Simulation summary

Q: What does PBE give for Ta2ReRuSb2 in I-42d?
A: The mass density is 12.21 g/cm3, the signed distance to the hull of all other phases (positive above) is 236 meV/atom, the cohesion energy is 6.12 eV atom⁻¹ and the DOS at the Fermi level is 0.66 per eV per atom.